* Sc4MgRh3 intermetallic (No. 123): DFT (r2SCAN) nearest neighbours (Sc–Rh) 2.79 Å, nearest neighbours (Sc–Mg) 2.90 Å
* cesium rubidium silver iodide (CsRbAg2I4) (No. 23): r2SCAN+rVV10 nearest neighbours (Ag–I) 2.65 Å, nearest neighbours (Rb–I) 3.63 Å, nearest neighbours (Cs–I) 3.74 Å
* barium praseodymium ruthenium oxide (Ba2PrRuO6) (No. 225): DFT (r2SCAN) nearest neighbours (Ru–O) 1.95 Å, nearest neighbours (Pr–O) 2.33 Å, nearest neighbours (Ba–O) 3.03 Å
* potassium titanium iodide (KTiI3) (No. 1): r2SCAN+U+rVV10 nearest neighbours (Ti–I) 2.91 Å, nearest neighbours (K–I) 3.46 Å
* CeFeCl6 (C2/m): r2SCAN+U+rVV10 nearest neighbours (Fe–Cl) 2.46 Å, nearest neighbours (Ce–Cl) 2.63 Å
* La3Ge4Si2 (No. 12): DFT (r2SCAN) nearest neighbours (Ge–Si) 2.44 Å, nearest neighbours (La–Si) 3.15 Å, nearest neighbours (La–Ge) 3.16 Å
* yttrium aluminum germanide (Y2Al2Ge) (No. 63): DFT (r2SCAN) nearest neighbours (Al–Al) 2.51 Å, nearest neighbours (Al–Ge) 2.51 Å, nearest neighbours (Y–Ge) 2.99 Å, nearest neighbours (Y–Al) 3.08 Å
* La8GeAs5 (I-4): r2SCAN+rVV10 nearest neighbours (La–As) 3.02 Å, nearest neighbours (La–Ge) 3.05 Å
* cryolite-type Na3CuF6: DFT (r2SCAN) nearest neighbours (Cu–F) 1.88 Å, nearest neighbours (Na–F) 2.21 Å
* iron hafnium silicide (Fe2HfSi) (No. 63): DFT (r2SCAN) nearest neighbours (Fe–Si) 2.34 Å, nearest neighbours (Hf–Si) 2.69 Å
* La7YCo3 (P3m1): DFT (r2SCAN) nearest neighbours (La–Co) 2.70 Å, nearest neighbours (Y–Co) 2.71 Å
* Zr3NbMn8 intermetallic (No. 8): DFT (r2SCAN) nearest neighbours (Mn–Mn) 2.50 Å, nearest neighbours (Nb–Mn) 2.91 Å, nearest neighbours (Zr–Mn) 2.92 Å